## monoclinic Zr8O3N [C2/m]
r²SCAN results
calculated density: 6.77 g cm⁻³
formation energy ΔE_cp relative to the most competing phases: 56 meV atom⁻¹
energy of cohesion: 6.68 eV atom⁻¹
electronic DOS g(E_F): 0.27 per eV per atom

## LuMn23Co24 [I4/mmm]
r²SCAN results
bulk modulus: 196 GPa